DFT results

- MgZrIrIn (F-43m, No. 216): LDA (remark: without LO-TO splitting) highest zone-center phonon 297 cm⁻¹